Computed values

Calculations on ScBS3 [C2/m] with r²SCAN yield a mass density of 3.040 g cm⁻³, a mean distance to the closest neighbouring atom of 2.053 angstrom, a cell length a of 10.69 angstrom, a lattice parameter b of 7.820 angstrom, a c lattice constant of 3.975 angstrom and a β angle of the conventional unit cell of 92.68 °.
With LDA, we obtain for ordered W0.5Mo0.5Ru [Pmmm] (remark: without LO-TO splitting) a top zone-centre optical mode of 233 cm-1.